Calculated properties

Pb₂HgSr₄ [R3̄m] by r2SCAN+rVV10 (remark: doubtful: it includes the strain energy of another functional's geometry) => ΔHf -0.69 eV per atom
AlScMg₃SiO₈ [Cm] by GGA-PBEsol => ΔHf -2.91 eV per atom
Pb₃SeTe₂ [C2/c] by LDA (remark: doubtful: it includes the strain energy of another functional's geometry) => ΔHf -0.39 eV per atom
MnCu2Zn6 [C2/m] by PET-OMat-S (machine-learned potential) (remark: not the ground state) => ΔHf -0.03 eV per atom
ordered CuAlSe₁.₅Te₀.₅ [C2] by LDA (remark: doubtful: it includes the strain energy of another functional's geometry) => ΔHf -0.53 eV per atom
ordered PbS₀.₂₅Se₀.₅Te₀.₂₅ [P4/mmm] by r2SCAN+rVV10 => ΔHf -0.61 eV per atom
AgCa₂ [I4/mcm] by OFR2 (remark: doubtful: it includes the strain energy of another functional's geometry) => ΔHf -0.19 eV per atom
NiReMn₂Y₂Si₄ [I4̄] by SevenNet-l3i5 (machine-learned potential) => ΔHf -0.66 eV per atom
Co8NiAg [P3m1] by GGA-PBEsol => ΔHf 0.12 eV per atom
InGa₂NiLu₃Ge₂ [Amm2] by HSE (remark: doubtful: it includes the strain energy of another functional's geometry) => ΔHf -0.60 eV per atom
Na₂FrSbS₄ [I4̄2m] by r2SCAN+rVV10 => ΔHf -1.04 eV per atom
Ca2RuIrO6 [C2/m] by MS2 (remark: doubtful: it includes the strain energy of another functional's geometry) => ΔHf -1.90 eV per atom
PtMnSeS₃ [Pm] by r²SCAN (remark: not the ground state; doubtful: it includes the strain energy of another functional's geometry) => ΔHf -0.58 eV per atom
Rb2ZrCl4Br2 [I4/m] by PET-MAD-S 1.6+D3(BJ) (machine-learned potential) => ΔHf -2.26 eV per atom
AgY₃Mg₂ [P4/mmm] by r2SCAN+SOC (remark: doubtful: it includes the strain energy of another functional's geometry) => ΔHf -0.20 eV per atom
InSb₅Se₄Te₅ [Cm] by rVV10 => ΔHf -0.19 eV per atom
Hf4C3 [R-3m] by LDA (remark: doubtful: it includes the strain energy of another functional's geometry) => ΔHf -0.94 eV per atom
ScPd4Au5 [P-1] by WC (remark: doubtful: it includes the strain energy of another functional's geometry) => ΔHf -0.39 eV per atom
Pt₂SnSTe₂Se₃ [Cm] by rVV10 (remark: doubtful: it relaxed to a cell whose proportions differ from the given one's by over 8%) => ΔHf -0.32 eV per atom
Zr2TiIr2RhIn3 [Amm2] by rMS-RPBEl (remark: doubtful: it includes the strain energy of another functional's geometry) => ΔHf -0.63 eV per atom
Ba4SiGe7 [R3] by MS0 (remark: doubtful: it includes the strain energy of another functional's geometry) => ΔHf -0.50 eV per atom
LiNaTe [P6̄2m] by GGA-PBEsol => ΔHf -0.97 eV per atom
TaAu₃Se₂S₂ [Cmm2] by GGA-PBEsol => ΔHf -0.33 eV per atom
Al₃Ga₄P₃Sb₄ [R3m] by GGA-PBEsol => ΔHf -0.19 eV per atom
RhRu₃La₂Si₂P₂ [C2] by GGA-PBEsol => ΔHf -1.05 eV per atom
CoBaF₆ [R3̄m] by HSE => ΔHf -2.69 eV per atom
MnNi2S6 [C2/m] by r²SCAN (remark: doubtful: it includes the strain energy of another functional's geometry) => ΔHf -0.49 eV per atom
NiFe₃Mn [R3m] by HSE (remark: doubtful: it includes the strain energy of another functional's geometry) => ΔHf 0.48 eV per atom
AlZrHf [P6₃/mmc] by LDA => ΔHf -0.33 eV per atom
Ba2SrPd [Immm] by r2SCAN+SOC (remark: doubtful: it includes the strain energy of another functional's geometry) => ΔHf -0.37 eV per atom
ordered Cd₀.₈Zn₀.₂Se₀.₂Te₀.₈ [I4̄m2] by r²SCAN => ΔHf -0.59 eV per atom
Nb₈CN₄ [P4/mmm] by PET-MAD-S 1.6 (machine-learned potential) => ΔHf -0.97 eV per atom